Simulation summary

r2SCAN meta-GGA run on Al11RuSr [No. 12] finished: bare Drude plasma energy = 5.06 eV, minimum principal-axis bare plasma energy ħω_p,min = 3.92 eV, lowest plasmon energy ħω_pl = 15.50 eV, localised surface plasmon Q factor (−ε_1/ε_2) for 633 nm light = 0.41, solar absorptance at zero transmittance = 28 %, luminous transmittance T_lum for a 10 nm thin film = 13 %
r2SCAN meta-GGA run on IrRh2Mg6 [No. 164] finished: bare Drude plasma energy = 4.84 eV, minimum principal-axis bare plasma energy ħω_p,min = 4.03 eV, lowest plasmon energy ħω_pl = 14.64 eV, localised surface plasmon Q factor (−ε_1/ε_2) for 633 nm light = 0.45, solar absorptance at zero transmittance = 39 %, luminous transmittance T_lum for a 10 nm thin film = 32 %
r2SCAN meta-GGA run on Al10Fe2Sc [No. 63] finished: bare Drude plasma energy = 2.05 eV, minimum principal-axis bare plasma energy ħω_p,min = 1.71 eV, lowest plasmon energy ħω_pl = 17.02 eV, solar absorptance at zero transmittance = 41 %, luminous transmittance T_lum for a 10 nm thin film = 14 %, width of the hyperbolic region = 0.00 eV
r2SCAN meta-GGA run on VSi2 [I4/mmm] finished: bare Drude plasma energy = 4.97 eV, minimum principal-axis bare plasma energy ħω_p,min = 4.41 eV, solar absorptance at zero transmittance = 52 %, luminous transmittance T_lum for a 10 nm thin film = 28 %, width of the hyperbolic region = 0.00 eV, average imaginary part of the interband relative permittivity (800–2500 nm) = 18; vs experiment: VSi2 (P6222): plasma energy = 2.75 eV (optical)
r2SCAN meta-GGA run on Zr6Ge2Si [P-62m] finished: bare Drude plasma energy = 2.74 eV, minimum principal-axis bare plasma energy ħω_p,min = 1.85 eV, lowest plasmon energy ħω_pl = 17.17 eV, localised surface plasmon Q factor (−ε_1/ε_2) for 633 nm light = 0.17, solar absorptance at zero transmittance = 46 %, luminous transmittance T_lum for a 10 nm thin film = 29 %
r2SCAN meta-GGA run on Al2In2Ba [No. 129] finished: bare Drude plasma energy = 3.89 eV, minimum principal-axis bare plasma energy ħω_p,min = 1.87 eV, lowest plasmon energy ħω_pl = 11.16 eV, solar absorptance at zero transmittance = 39 %, luminous transmittance T_lum for a 10 nm thin film = 14 %, width of the hyperbolic region = 0.00 eV
r2SCAN meta-GGA run on Pt7PdSi2 [No. 139] finished: bare Drude plasma energy = 5.11 eV, minimum principal-axis bare plasma energy ħω_p,min = 3.85 eV, lowest plasmon energy ħω_pl = 18.66 eV, localised surface plasmon Q factor (−ε_1/ε_2) for 633 nm light = 0.45, solar absorptance at zero transmittance = 34 %, luminous transmittance T_lum for a 10 nm thin film = 26 %
r2SCAN meta-GGA run on CaCo4Sn2Ge4 [I-42m] finished: bare Drude plasma energy = 2.50 eV, minimum principal-axis bare plasma energy ħω_p,min = 1.84 eV, lowest plasmon energy ħω_pl = 16.92 eV, solar absorptance at zero transmittance = 50 %, luminous transmittance T_lum for a 10 nm thin film = 16 %, width of the hyperbolic region = 0.00 eV
r2SCAN meta-GGA run on Sn2PdSr [No. 166] finished: bare Drude plasma energy = 4.51 eV, minimum principal-axis bare plasma energy ħω_p,min = 3.45 eV, lowest plasmon energy ħω_pl = 12.00 eV, localised surface plasmon Q factor (−ε_1/ε_2) for 633 nm light = 0.02, solar absorptance at zero transmittance = 51 %, luminous transmittance T_lum for a 10 nm thin film = 36 %
r2SCAN meta-GGA run on Zr4AsP3 [R-3m] finished: bare Drude plasma energy = 4.69 eV, minimum principal-axis bare plasma energy ħω_p,min = 3.22 eV, lowest plasmon energy ħω_pl = 18.69 eV, localised surface plasmon Q factor (−ε_1/ε_2) for 633 nm light = 0.09, solar absorptance at zero transmittance = 42 %, luminous transmittance T_lum for a 10 nm thin film = 39 %
r2SCAN meta-GGA run on Ag2Sr2Ge [No. 12] finished: bare Drude plasma energy = 2.13 eV, minimum principal-axis bare plasma energy ħω_p,min = 1.06 eV, lowest plasmon energy ħω_pl = 9.82 eV, localised surface plasmon Q factor (−ε_1/ε_2) for 633 nm light = 0.20, solar absorptance at zero transmittance = 46 %, luminous transmittance T_lum for a 10 nm thin film = 37 %
r2SCAN meta-GGA run on Ru4V3Si [No. 166] finished: bare Drude plasma energy = 2.94 eV, minimum principal-axis bare plasma energy ħω_p,min = 2.01 eV, lowest plasmon energy ħω_pl = 17.99 eV, solar absorptance at zero transmittance = 40 %, luminous transmittance T_lum for a 10 nm thin film = 10 %, width of the hyperbolic region = 0.00 eV
r2SCAN meta-GGA run on Zr5Pt3 [P63/mcm] finished: bare Drude plasma energy = 2.64 eV, minimum principal-axis bare plasma energy ħω_p,min = 1.78 eV, solar absorptance at zero transmittance = 44 %, luminous transmittance T_lum for a 10 nm thin film = 21 %, average imaginary part of the interband relative permittivity (800–2500 nm) = 35
r2SCAN meta-GGA run on YbAuIn2 [Cmcm] finished: bare Drude plasma energy = 3.54 eV, minimum principal-axis bare plasma energy ħω_p,min = 3.06 eV, lowest plasmon energy ħω_pl = 12.16 eV, localised surface plasmon Q factor (−ε_1/ε_2) for 633 nm light = 0.11, solar absorptance at zero transmittance = 38 %, luminous transmittance T_lum for a 10 nm thin film = 18 %
r2SCAN meta-GGA run on ordered Hf1.5Zr0.5Rh [No. 99] finished: bare Drude plasma energy = 4.13 eV, minimum principal-axis bare plasma energy ħω_p,min = 3.54 eV, lowest plasmon energy ħω_pl = 13.46 eV, solar absorptance at zero transmittance = 42 %, luminous transmittance T_lum for a 10 nm thin film = 17 %, width of the hyperbolic region = 0.00 eV
r2SCAN meta-GGA run on NbPd2Zn3 [P4/mmm] finished: bare Drude plasma energy = 5.00 eV, minimum principal-axis bare plasma energy ħω_p,min = 4.26 eV, lowest plasmon energy ħω_pl = 15.27 eV, localised surface plasmon Q factor (−ε_1/ε_2) for 633 nm light = 0.49, solar absorptance at zero transmittance = 37 %, luminous transmittance T_lum for a 10 nm thin film = 31 %
r2SCAN+rVV10 run on La6SbAs3Se2 [No. 12] finished: bare Drude plasma energy = 3.51 eV, lowest plasmon energy ħω_pl = 1.16 eV, transparency bandwidth above the plasmon resonance = 0.41 eV, solar absorptance at zero transmittance = 65 %, luminous transmittance T_lum for a 10 nm thin film = 51 %, width of the hyperbolic region = 0.00 eV
r2SCAN meta-GGA run on Au6Zn2In [C2/m] finished: bare Drude plasma energy = 7.06 eV, minimum principal-axis bare plasma energy ħω_p,min = 6.68 eV, localised surface plasmon Q factor (−ε_1/ε_2) for 633 nm light = 2.0, solar absorptance at zero transmittance = 18 %, luminous transmittance T_lum for a 10 nm thin film = 30 %, width of the hyperbolic region = 0.00 eV
r2SCAN+rVV10 run on Bi3AuSr [No. 31] finished: bare Drude plasma energy = 3.35 eV, minimum principal-axis bare plasma energy ħω_p,min = 3.03 eV, lowest plasmon energy ħω_pl = 11.77 eV, localised surface plasmon Q factor (−ε_1/ε_2) for 633 nm light = 0.01, solar absorptance at zero transmittance = 43 %, luminous transmittance T_lum for a 10 nm thin film = 23 %
r2SCAN meta-GGA run on Sn2Ga3PdCa3 [No. 189] finished: bare Drude plasma energy = 3.72 eV, minimum principal-axis bare plasma energy ħω_p,min = 3.39 eV, lowest plasmon energy ħω_pl = 13.03 eV, localised surface plasmon Q factor (−ε_1/ε_2) for 633 nm light = 0.09, solar absorptance at zero transmittance = 42 %, luminous transmittance T_lum for a 10 nm thin film = 21 %
r2SCAN meta-GGA run on ScHf5N5 [C2/m] finished: bare Drude plasma energy = 4.12 eV, minimum principal-axis bare plasma energy ħω_p,min = 3.82 eV, lowest plasmon energy ħω_pl = 18.55 eV, localised surface plasmon Q factor (−ε_1/ε_2) for 633 nm light = 0.36, solar absorptance at zero transmittance = 41 %, luminous transmittance T_lum for a 10 nm thin film = 32 %
r2SCAN meta-GGA run on Sr2PtZn7 [P-4m2] finished: bare Drude plasma energy = 5.34 eV, minimum principal-axis bare plasma energy ħω_p,min = 4.03 eV, lowest plasmon energy ħω_pl = 10.83 eV, localised surface plasmon Q factor (−ε_1/ε_2) for 633 nm light = 1.3, solar absorptance at zero transmittance = 26 %, luminous transmittance T_lum for a 10 nm thin film = 36 %
r2SCAN meta-GGA run on Zn2Ni3Fe [No. 123] finished: bare Drude plasma energy = 4.85 eV, minimum principal-axis bare plasma energy ħω_p,min = 4.56 eV, lowest plasmon energy ħω_pl = 12.15 eV, localised surface plasmon Q factor (−ε_1/ε_2) for 633 nm light = 0.48, solar absorptance at zero transmittance = 34 %, luminous transmittance T_lum for a 10 nm thin film = 27 %
r2SCAN meta-GGA run on Ir5La2B2 [No. 166] finished: bare Drude plasma energy = 2.81 eV, minimum principal-axis bare plasma energy ħω_p,min = 2.53 eV, lowest plasmon energy ħω_pl = 13.22 eV, solar absorptance at zero transmittance = 43 %, luminous transmittance T_lum for a 10 nm thin film = 21 %, width of the hyperbolic region = 0.00 eV